Calculated properties

formula  symmetry  system  functional  remark  isotropic hyperfine interaction with the ²⁹Si nucleus [MHz]  anisotropic part b of the silicon-29 hyperfine interaction (where A∥ = a + 2b) [MHz]
diamond cubic Si  Fd-3m  C on Si's site next to Zn on Si's site, charge 0, spin 1, about C3v symmetry, nucleus: Si with 3 Si at 2.35 Å and 1 Zn at 2.55 Å, with the most spin, mean of 3 alike  r2SCAN on HSE06 geometries  the isotropic part lacks core polarization  -58.8  -14.1
3C-SiC  F-43m  O on C's site next to a vacancy of C, 3C polytype, charge +1, spin 1/2, about Cs symmetry, nucleus: Si with 4 C at 1.88 to 1.91 Å, 3.06 Å from the atom with the most spin, mean of 2 alike  DD-PBE0 on HSE06 geometries  the isotropic part lacks core polarization  -7.86  -1.25
beta-trisilicon tetranitride  -  complex of a missing Si atom and an interstitial O atom (v$_{Si}$–O$_{i}$), charge -3, spin 1/2, about Cs symmetry, nucleus: Si with 4 N at 1.72 to 1.75 Å, 2.47 Å from the atom with the most spin, mean of 2 alike  DFT-HSE06  the isotropic part lacks core polarization  -2.32  -2.78